According to r2SCAN ΔSCF on r2SCAN+rVV10 geometries, a surface Ti atom (bonded to 5 N, and to O and Mo of the adsorbate; 0.1 Å above the adsorbate-free surface's top heavy atom) beside the adsorbed product of the step MoO2Cl2 → MoO2Cl* + Cl* on clean TiN(100) surface (surface coverage 0.86 nm⁻²) (remark: its lab check passed, but had no case like this; its calibration, in a metal, may not carry over; the product may have lower forms) has a Ti 2p3/2 BE (vs. E_F, one-point calibration to experiment) of 454.84 eV.

At the r2SCAN ΔSCF on r2SCAN+rVV10 geometries level, a surface Ti atom (bonded to 8 Si, and to C of the adsorbate; level with the adsorbate-free surface's top heavy atom) beside intact adsorbed C2H6 on pristine C54 TiSi2(001) (surface coverage 0.64 nm⁻²) (remark: its lab check passed, but had no case like this; the thin slab distorts; the surface is metastable, as it has a lower form; its calibration, in a metal, may not carry over) shows a Ti 2p3/2 BE (vs. E_F, one-point calibration to experiment) of 453.89 eV.